Calculated properties

pair of neutral Br and Au atoms in vacuum, lowest of the calculated electronic states | scalar-relativistic r2SCAN | HOMO eigenvalue at an interatomic distance of 0.8 Å -3.51 eV | HOMO eigenvalue at an interatomic distance of 0.9 Å -5.31 eV | HOMO eigenvalue at an interatomic distance of 1 Å -6.87 eV | HOMO eigenvalue at an interatomic distance of 1.1 Å -6.55 eV | HOMO eigenvalue at an interatomic distance of 1.2 Å -6.32 eV | HOMO eigenvalue at an interatomic distance of 1.3 Å -6.17 eV
monoclinic HfO2(-111) hydroxylated to 2.3 bridged and 2.3 terminal OH groups/nm², N atom (bonded to N and O) of intact adsorbed N2O, surface coverage 0.76 nm⁻² | r2SCAN ΔSCF on r2SCAN+rVV10 geometries (remark: its lab check passed, but had no case like this; less sure, as electrons probably drifted into a level that the hole pulls down) | BE(N 1s) relative to E_vac of the surface prior to adsorption (single-line experimental calibration) 411.01 eV
SiO2 (amorphous), one Ar atom, at the bottleneck of one simulation cell, within a ring of 7 Si and 7 O, centered 2.2 Å from the nearest atom of the unperturbed glass, shortest contact Ar···O 2.57 Å | transition-state theory on r2SCAN+rVV10 (remark: not checked against measurements; a learned potential made the glass; uncertain by an order of magnitude or more) | base-10 logarithm of the gas permeability of that cell in mol/(m·s·Pa) at 25 °C in the dilute limit -34.0 | base-10 logarithm of the gas permeability of that cell in mol/(m·s·Pa) at 200 °C in the dilute limit -26.7 | base-10 logarithm of the gas permeability of that cell in mol/(m·s·Pa) at 400 °C in the dilute limit -23.0 | base-10 logarithm of the gas permeability of that cell in mol/(m·s·Pa) at 900 °C in the dilute limit -19.2
a-Si3N4 with 4.3 NH2/nm² and 4.3 NH/nm², reaction N-H* + HfCp(NMe2)3 → N-Hf(C5H5)(NMe2)2* + HNMe2 (HfCp(NMe2)3 = (cyclopentadienyl)tris(dimethylamido)hafnium) at a full inhibitor layer of butyltrihydroxysilane (bound by Si(nBu)(OH)3 + NH2* → SiC4H11O3* + NH3; 3.4 per nm²), supercell area 1.16 nm², p_gas = 10 Pa | transition-state theory on HSE06-D3(BJ)//r2SCAN+rVV10 (remark: not checked against measurements; from a constrained structure, not a true saddle; its edge-sharing tetrahedra may be unusually reactive; one patch of a glass that a learned potential made; the final products' energy is unknown; the slab has a lower form; with estimated vibrations) | log10(r_net / s⁻¹) per site at 150 °C, competing reactions neglected -81.1 | log10(r_net / s⁻¹) per site at 250 °C, competing reactions neglected -66.5 | log10(r_net / s⁻¹) per site at 350 °C, competing reactions neglected -56.5
4H-SiC, Rh(Si), 4H phase, 1×10²⁰ cm⁻³ defects on Si h sites, charge state +1, without free-carrier scattering, orientationally averaged | r2SCAN + T-matrix and Boltzmann transport (remark: this method missed its lab check on dopants that give free carriers; the defect's scattering is probably a little low) | drop in κ_lat at T = 300 K 60 % | increase in inverse thermal conductivity at 300 K 3.5 m K/kW
the aqueous cleavage of the W-O bond of WO2(OH)-OWO2OH (a cluster model of WO3) by acid hydrolysis with H3O⁺, 3 further explicit waters, etchant at 1 mol/L, hydrolysis | PBE0-D3(BJ)/SMD//B3LYP-D4 (remark: this method missed its lab check; probably too high, as the hydronium must stay beside the bond; the metal has fewer neighbors than in many solids, so may react far more easily than its film; the metal may hold too few waters; ωB97M-V's barriers on metals are below measured ones; forms with a further bridge, which can be much lower, were left out) | ΔG‡(25 °C, largest rise from reactants or any earlier minimum) 52.1 kJ/mol | log10 of the Eyring rate constant per bond (s⁻¹) at 25 °C and 1 M etchant 3.7
rhombohedral AlF3, Cl(i) | DFT-HSE06 (remark: a lower state may be missing; the guest may have taken a host atom's site; this method missed its lab check on levels) | zero-phonon line (ZPL) for electron capture at q = 0 5.28 eV | reorganisation energy λ for electron capture by a centre of charge 0 2.15 eV | vertical emission energy for radiative electron capture by the 0 state 3.12 eV | emission bandwidth at 300 K for electron capture by a center of charge 0 0.93 eV
hydroxylated bixbyite In2O3(111) (3.4 bridging OH nm⁻²) after exchange of 0.6 OH nm⁻² for F, reaction OH(surface) + 1/2 F2(g) → F(surface) + 1/2 O2(g) + 1/2 H2(g), 1.78 nm² surface cell | RPBE//r2SCAN+rVV10 (remark: not checked against measurements) | mean differential reaction energy over the range from zero to this coverage -0.83 eV
β-Ga2O3 (space group C2/m), S migration by the interstitial mechanism, path: the lowest for long-range travel along one line, charge 0 | DFT-PBEsol (remark: a rival form or path lies close; not checked against measurements) | pressure derivative of the migration barrier, dE_m/dP -3.0 Å3 | strain derivative of the migration barrier for biaxial strain in the (001) plane (tensile positive) 93 meV/% | strain derivative of the migration barrier for uniaxial stress along [100] (tensile strain positive) 10 meV/%
hexagonal ReB2 (space group P63/mmc), r2SCAN-relaxed structure | HSE06 + Boltzmann transport with a constant mean free path (remark: the same calculation in r2SCAN missed its lab check; the mean Hall coefficient's sign depends on the scattering that is assumed; so anisotropic that a polycrystal's value can lie far from the mean) | ordinary low-field Hall coefficient RH for B ∥ a at 295 K (negative for electrons) 1.67 ×10⁻¹⁰ m³/C | ordinary Hall resistivity per unit field ρH/B at 295 K for weak B along c (negative for electron-like conduction) -2.64 ×10⁻¹⁰ m³/C | orientation-averaged normal Hall coefficient at 295 K (low field, negative for n-type conduction) 0.234 ×10⁻¹⁰ m³/C
amorphous indium gallium zinc oxide with an atomic ratio of In:Ga:Zn = 4:1:1, O atom (bonded to 2 In, 1 Ga and 1 Zn; 3.52 Å from the defect) at an O vacancy holding one H (charge -1; as H on metal; the missing O was bonded to 3 In and 1 Zn; nearest metals Ga at 1.7 Å, In at 1.7 Å, In at 2.5 Å, In at 2.9 Å and Zn at 3.2 Å) | LAK on r2SCAN geometries (remark: such values missed their lab check; a learned potential made the glass; metals trap two of the electrons, and in HSE06 such forms are almost never as stable as charge +1) | electric quadrupole coupling constant C_Q of the O-17 nucleus -2.08 MHz
bare Ru(0001), (1-ethyl-1,4-cyclohexadiene)(ethylbenzene)ruthenium adsorbed on a full inhibitor layer of (dimethylamino)trimethylsilane (bound by SiMe3(NMe2) → SiC5H14N* + ½ H2; 1.9 per nm²), less one molecule per cell,, 1.57 nm² cell, gas at 10 Pa | transition-state theory on rev-vdW-DF2//r2SCAN+rVV10 (remark: not checked against measurements; with estimated vibrations) | log10(θ) at adsorption-desorption equilibrium for the intact molecule, 250 °C, reactions ignored -1.1
clean Cu(111) vs. SiOCH modelled as methylated a-SiO2 with 2.8 Si-CH3/nm² and 1.4 OH/nm², initial uptake of pentakis(dimethylamido)tantalum after the inhibitor butanethiol (100 Pa; a layer with a one-molecule gap in each cell wherever it stays), p_precursor = 10 Pa | transition-state theory on rev-vdW-DF2//r2SCAN+rVV10 (no better than guessing on published processes) (remark: this method missed its lab check on sticking probabilities; first steps on ideal surfaces, not a film's selectivity; one patch of a glass that a learned potential made; the limits are for a further step that takes 1 s or no time; the slab may have a lower form; this approach missed its lab check on selectivity; uptake on Cu(111) is rough) | lower bound on the uptake rate on Cu(111) relative to that on SiOCH at 150 °C, as log10 -39.6 | lower bound on the uptake rate on Cu(111) relative to that on SiOCH at 250 °C, as log10 -33.1 | upper bound on log10 of the uptake-rate ratio, Cu(111) to SiOCH, at 150 °C -31.2 | upper bound on log10 of the uptake-rate ratio, Cu(111) to SiOCH, at 250 °C -26.3
Li2Ni12P7 (space group P-6), r2SCAN-relaxed structure | LAK + Boltzmann transport with a constant mean free path (remark: the same calculation in r2SCAN missed its lab check; a component's sign depends on the scattering that is assumed; so anisotropic that a polycrystal's value can lie far from the mean) | ordinary low-field Hall coefficient RH for B ∥ a at 295 K (negative for electrons) 3.07 ×10⁻¹⁰ m³/C | ordinary Hall resistivity per unit field ρH/B at 295 K for weak B along c (negative for electron-like conduction) 0.663 ×10⁻¹⁰ m³/C | orientation-averaged normal Hall coefficient at 295 K (low field, negative for n-type conduction) 2.27 ×10⁻¹⁰ m³/C
Re(0001) with 3.8×10¹⁴ Cl/cm² on its terrace, etch step *ReCl + *Cl → ReCl2(g) (the Re is an adatom, and takes Cl from the terrace), 1.05 nm² surface cell | r2SCAN+rVV10 (remark: not checked against measurements) | ΔEr for forming the adsorbed products, before they desorb 0.06 eV | E_rxn to the adsorbed product (lowest-energy configuration found) -0.02 eV
P_Ni defect 0.5 Å beneath the Ni/Si-terminated (111) surface of NiSi, unit cell with b < a < c, P leaves the site during geometry optimization | rev-vdW-DF2 | signed vertical distance of P above the clean slab's top atoms 0.99 Å | P offset from the lattice site 1.91 Å | closest phosphorus–silicon contact distance 2.26 Å | QTAIM charge of P -1.06 e | maximal displacement magnitude among host atoms 0.56 Å